Calculated properties

| Crystal | Symmetry | Case | Method | Remark | Result |
|---|---|---|---|---|---|
| Si(111) with one chemisorbed chlorine atom on every atop site | - | one impact of a neutral 25 eV Ar atom, normal incidence, aimed 0.1 Å from the highest Si atom, on a line passing 0.10 Å from an Cl 2.1 Å above the top and 0.10 Å from an Si at the top, slab at 0 K, depths below the host's highest atom, negative above it | r²SCAN molecular dynamics | one trajectory, not a mean | PE gain (t = 68.8 fs) 8.40 eV; PE gain (t = 97.2 fs) 14.30 eV; PE gain (t = 128.1 fs) 13.51 eV; PE gain (t = 170.1 fs) 11.53 eV; PE gain (t = 506.1 fs) 8.47 eV |
| Fe on Mo's site beside a vacancy of Te in free-standing monolayer 2H-MoTe2 | - | - | HSE06 | the defect holds the carrier little better than the perfect sheet does; such values missed their lab check | transition level ε(-2/-1) measured from the VBM 1.63 eV; transition level ε(-2/-1) measured down from the CBM -0.06 eV; ε(-1/-2) vs. vacuum -3.59 eV |
| reaction of H3PO4 with Hf(OH)3(OHfF2(OH)) in aqueous solution to form P(O)(OH)2(OHfF2(OH)) and Hf(OH)4 | - | in pure water, 1 M undissociated molecules, continuum solvation only | ωB97M-V/C-PCM//B3LYP-D4 | checked against only a few measurements | Gibbs free energy of reaction at 25 °C -4.3 kJ/mol |
| indium zinc oxide (amorphous, 1 In per 2 Zn) | - | O atom (neighbours Zn at 1.90 Å (which has 4 O), Zn at 1.92 Å (4 O), Zn at 1.96 Å (4 O), Zn at 2.16 Å (4 O); 3.8 Å from the defect) at an O vacancy holding one H (charge -1; as H on metal; the missing O was bonded to 2 In and 2 Zn; nearest metals Zn at 1.9 Å, In at 1.9 Å, Zn at 2.4 Å, In at 2.6 Å and Zn at 3.0 Å) | r²SCAN ΔSCF | not checked against measurements; a learned potential made the glass; it may ionize in a larger cell; metals trap two of the electrons, and in HSE06 such forms are almost never as stable as charge +1; without the cell's charged background, about 0.2 eV higher per unit of positive charge | O 1s BE shift vs. mean O BE of the defect-free film 0.06 eV |
| CH2NH adsorbed on Al/Ru-terminated RuAl(110) | - | - | RPBE//rev-vdW-DF2 | the same calculation in rev-vdW-DF2 missed its lab check on binding energies | adsorption free energy in the harmonic approximation at 200 °C and 10 Pa 0.26 eV; adsorption free energy in the harmonic approximation at 300 °C and 10 Pa 0.53 eV; adsorption free energy in the harmonic approximation at 400 °C and 10 Pa 0.80 eV |
| the reaction H2* → 2 H* on Al/Co-terminated CoAl(110) precovered with 7.7 CH3 per nm² | - | 0.91 nm² cell | r²SCAN+rVV10//rev-vdW-DF2 | the same calculation in rev-vdW-DF2 missed its lab check on clean surfaces' barriers; it may split as it lands; the slab's lower magnetic state isn't used | activation barrier relative to the adsorbed reactant 1.14 eV |
| SiTi | Pnma, orthorhombic | Zn diffusing by the vacancy mechanism, replacing silicon, paired with a silicon vacancy, with b < c < a | r²SCAN | - | Bader charge on Zn at the saddle point -1.02 e; m_Zn at the TS 0.01 μ_B; saddle-point relaxation volume 7.8 Å³; minimum Zn-Si distance at the transition state 2.37 Å; minimum Zn-Ti distance at the transition state 2.58 Å |
| HBr-covered GaN(10-10) (1.0 HBr/nm², initially bare) | - | 0.99 nm² surface cell | r²SCAN+rVV10 | from a provisional projection | mean ICOHP for Br-Ga pairs where the added Br binds to 1 Ga -6.51 eV; ⟨ICOBI⟩(Br–Ga), added Br, CN_Ga = 1 0.90 |
| monoclinic O2Zr | - | Zr vacancy adjacent to Nb on the Zr site (VZr–NbZr), most stable configuration of each charge state | HSE06 | the supercell may bias an open shell's anisotropy; its two charges lie on unlike sites or axes; not checked against measurements | ε(-3/-4) − E_VBM at ΔV/V = -1.5% (hydrostatic) 4.795 eV; ε(-3/-4) − E_VBM at ΔV/V = +1.5% (hydrostatic) 4.639 eV; CTL (-3/-4) referenced to the valence band edge, -2% in-plane biaxial strain on (001) 4.932 eV; CTL (-3/-4) referenced to the valence band edge, +2% in-plane biaxial strain on (001) 4.571 eV; (-3/-4) charge transition level above the VBM at -1% strain under uniaxial stress along [100] 4.750 eV; (-3/-4) charge transition level above the VBM at +1% strain under uniaxial stress along [100] 4.671 eV |
| (2×1)-reconstructed Si0.5Ge0.5(100) surface with every dimer atom capped by a single H, after adsorbing 6.5 × 10¹⁴ O atoms/cm² | - | reaction H2O(g) → O(surface) + H2(g), 1.23 nm² surface cell | RPBE//r²SCAN+rVV10 | r2SCAN+rVV10 missed its lab check on metals; a rebuilt layer, which a real surface needn't reach; one random arrangement of the alloy | cumulative average reaction energy up to this coverage, starting from zero -1.00 eV |
| Hf | P63/mmc, hexagonal | Mo impurity | PBEsol on r²SCAN geometries | the same calculation in r2SCAN missed its lab check on differences between solutes | Q_vac (equilibrium, from the most stable site) 2.86 eV |
| amorphous mixed oxide of indium, gallium and zinc in the atomic proportions 3:2:1 | - | Ga atom (bonded to 4 O; 3.69 Å from the defect) at an O vacancy (charge +2; the missing O was bonded to 1 In and 2 Ga; nearest metals In at 1.9 Å, Ga at 2.2 Å, Ga at 2.7 Å, Ga at 3.4 Å and Ga at 3.5 Å) | r²SCAN | such values missed their lab check; a learned potential made the glass; includes a lasting rearrangement of the glass | C_Q(⁷¹Ga) -25.4 MHz; quadrupolar asymmetry parameter η_Q 0.54 |
| amorphous mixed oxide of indium, gallium and zinc in the atomic proportions 1:1:2 | - | O atom (bonded to 3 In and 1 Zn at 1.95 to 2.23 Å), sample 8, generated by quenching, no defect introduced | LAK on r²SCAN geometries | such values missed their lab check; a learned potential made the glass | ¹⁷O NMR quadrupolar coupling parameter C_Q -1.60 MHz |
| gallium zinc oxide (amorphous, 2 Ga per 1 Zn) | - | O atom (bonded to 3 Ga; 2.62 Å from the defect) at an O vacancy (charge +2; the missing O was bonded to 2 Ga and 1 Zn; nearest metals Ga at 2.3 Å, Zn at 2.3 Å, Ga at 2.4 Å, Ga at 3.1 Å and Ga at 3.4 Å) | r²SCAN | not checked against measurements; a learned potential made the glass; without the cell's charged background, about 0.2 eV higher per unit of positive charge; with the core hole its sign may differ | initial-state oxygen 1s core-electron binding energy minus its mean value in the film without defects 0.79 eV; initial-state O 1s core-level shift (CLS) from the same atom's binding energy in the pristine structure 0.31 eV |
| monoclinic HfO2 | - | interstitial Li adjacent to Ti on the Hf site (Li_i–Ti_Hf), total spin moment of 1 μB in the 0 charge state and 2 μB in the -1 charge state | r²SCAN | this method missed its lab check | transition level ε(-1/0) measured from the VBM 4.05 eV; transition level ε(-1/0) measured down from the CBM 0.54 eV |
| α-Al2O3 | R-3c, rhombohedral | Zn on the Al site adjacent to Ga on the Al site (ZnAl–GaAl), charge +1, spin 1, about C1 symmetry, nucleus: Zn with 6 O at 1.92 to 2.23 Å, part of the defect, 2.23 Å from the atom with the most spin | DD-PBE0 on HSE06 geometries | HSE06, which gave the structure, may spread the hole too far; the isotropic part lacks core polarization | ⁶⁷Zn isotropic hyperfine interaction A_iso -63.6 MHz; ⁶⁷Zn anisotropic hyperfine constant b (A∥ = a + 2b) -5.85 MHz |
| HfF4(100) facet | - | reaction Hf* + 4 F* + Hdmae(g) → Hf vacancy + HfF3(dmae)(g) + HF(g) (dmae = 2-dimethylaminoethoxide) at a top Hf atom (originally bonded to 6 F), 1.52 nm² surface cell | RPBE//r²SCAN+rVV10 | r2SCAN+rVV10 missed its lab check on which materials etch | overall energy of reaction per atom etched 0.94 eV |
| Si(CH3)2(OC(CH3)(CHC(CH3)(O)))/Cu(111) | - | - | optB88-vdW//rev-vdW-DF2 | the same calculation in rev-vdW-DF2 missed its lab check | E_f (vs. CH4(g), H2O(g), SiH4(g), H2(g)) 4.17 eV |
| (110)-oriented germanium in which every top surface atom carries one H atom | - | etch step (*Ge)(*GeH)2Ge• + BCl3(g) → (*Ge)(*GeH)2GeCl + BCl2(g) (the dangling bond taking Cl from BCl3), 1.36 nm² surface cell | rev-vdW-DF2//r²SCAN+rVV10 | not checked against measurements; the product is barely a minimum | reaction energy from separated reactants to adsorbed products 1.07 eV; desorption energy of the gas-phase product 0.28 eV |
| I-substituted H/4H-SiC(000-1) (one H atop each outermost C, 9.2 H per nm² replaced) | - | reaction H(surface) + HI(g) → I(surface) + H2(g), 0.98 nm² surface cell | RPBE//r²SCAN+rVV10 | r2SCAN+rVV10 missed its lab check on metals; on the hexagonally stacked one of this polytype's two terraces; this coverage is unstable against its neighbours, or a lower structure was missed | cumulative average reaction energy up to this coverage, starting from zero 2.21 eV; mean differential reaction energy over the coverage step from 6.1 per nm² to this coverage 4.10 eV |
| 3C-SiC (F-43m) containing 3.0×10²¹ cm⁻³ of substitutional Ti_Si (6.25% of the Si sublattice) | - | periodic charge-neutral doping, pristine r2SCAN lattice constants, SOC not included | HSE06 on r²SCAN geometries | not checked against measurements | number of free carriers per dopant atom in the host bands 0.00; calculated undoped host band gap 2.223 eV; calculated doped-supercell band gap (filled to empty bands, sampled k-points) 2.445 eV |
| low quartz (O2Si) | - | Zr on the Si site adjacent to Ge on the Si site (ZrSi–GeSi), total spin moment of 0 μB in the 0 charge state and 1 μB in the -1 charge state | DD-r²SCAN | the same atoms are lower as another defect; the pair isn't bound at some charges | transition level ε(-1/0) measured from the VBM 8.68 eV; transition level ε(-1/0) measured down from the CBM 1.90 eV |
| gaseous SeMe(SMe) | - | name: (methanethiolato)(methyl)selenium | binary-encounter-Bethe (BEB) theory on G0W0 levels//ωB97X-D3(BJ) | not checked against measurements | k_iz (Maxwellian, T_e = 2 eV) 7.6e-16 m³/s; k_iz (Maxwellian, T_e = 3 eV) 5e-15 m³/s; k_iz (Maxwellian, T_e = 5 eV) 2.7e-14 m³/s; k_iz (Maxwellian, T_e = 10 eV) 1.2e-13 m³/s |
| Ir(CH2CHCH2)3* dissociation into Ir(CH2CHCH2)2* and CH2CHCH2* on Ir(100) | - | - | harmonic transition-state theory on RPBE//rev-vdW-DF2 | - | base-10 logarithm of the forward reaction rate constant in s⁻¹ at 200 °C 7.9; base-10 logarithm of the forward reaction rate constant in s⁻¹ at 300 °C 8.8; base-10 logarithm of the forward reaction rate constant in s⁻¹ at 400 °C 9.4; base-10 logarithm of the per-site reverse rate constant in s⁻¹ at 300 °C and unit coverages -19.1; log10 of the reactive uptake coefficient per gas-surface collision at T = 300 °C -7.4 |
| ScF3(100) surface at its five-coordinated site | - | ligand transfer F* + AlCl(CH3)2 → CH3* + AlFCl(CH3), which hands CH3 to a top Sc atom (originally bonded to 5 F; already with 1 CH3 in place of as many F), 1.62 nm² surface cell | HSE06-D3(BJ)//r²SCAN+rVV10 | not checked against measurements; other bonds change too; the product has a lower form | reaction energy from the separated reactants to the separated products 1.71 eV; product desorption energy 2.18 eV |
| Mn_2/TiC(100) (clean surface) | - | lowest total energy among the structures sampled, no cluster-surface reaction | RPBE | the same calculation in r2SCAN+rVV10 missed its lab check | binding energy per atom relative to isolated adatoms (positive = bound) 0.47 eV; detachment energy of one atom to an isolated adatom 0.94 eV; average binding energy per atom of the supported cluster, free-atom reference (positive = bound) 2.00 eV |
| diffusion of the Si vacancy along the coincidence interface of C54 TiSi2(001) with Ta-terminated WC-type TaN(0001) | - | 7:19 surface cell match, 4.2° rotation, TaN strained by -1.2% and -1.8%, a < b < c setting | RPBE | the same calculation in r2SCAN missed its lab check; an idealized interface | migration barrier along [110] 0.49 eV; in-plane hopping barrier perpendicular to [110] 0.49 eV; lowest-direction migration energy relative to bulk 0.09 eV; migration barrier in the easiest direction minus the bulk's, plus the segregation energy -1.09 eV |
| Mg,W-codoped polar orthorhombic HfO2 (Pca2₁) with 3.12% Mg and 3.12% W on the cation sites | - | zero stress, single Hf30MgWO64 SQS, single domain, axis 1 ∥ long axis, axis 3 ∥ P (fluorite reference) | HSE06 | not checked against measurements | e33 piezoelectric coefficient -1.42 C m⁻²; e31 piezoelectric coefficient -2.43 C m⁻²; e32 piezoelectric coefficient -1.53 C m⁻²; e15 piezoelectric coefficient -0.40 C m⁻²; e24 piezoelectric coefficient 0.52 C m⁻² |
| reaction Al(acac)(CH3)* → Al(acac)* + CH3* on Al/Cu-terminated θ-CuAl2(101) | - | acac: acetylacetonate | r²SCAN+rVV10//rev-vdW-DF2 | this method puts whole depositions too far uphill | reaction energy with each species adsorbed separately 0.62 eV |
| single W adatom on the Ru(0001) surface alloy with 25 at.% Cu in the outermost layer | - | - | r²SCAN+rVV10 | the slab's magnetism may be an artefact; the added element's arrangement is assumed | minimum adatom–Ru distance at the TS of the lowest-barrier hop 2.19 Å; h_TS of the easiest hop (zero at the clean surface's outermost atom) 1.49 Å; net Bader charge at the saddle point of the lowest-energy hopping path 0.49 e; Hirshfeld spin moment (absolute value) of the diffusing adatom at the top of the lowest hopping barrier 0.05 μ_B |
| CHCNH* → CCNH* + H* on Pt(111) | - | - | optB88-vdW//rev-vdW-DF2 | the same calculation in rev-vdW-DF2 missed its lab check | activation barrier relative to the adsorbed reactant 0.96 eV |
| W | Im-3m, cubic | Sb impurity | PBEsol on r²SCAN geometries | the same calculation in r2SCAN missed its lab check on differences between solutes | Q_vac (equilibrium, from the most stable site) 4.84 eV |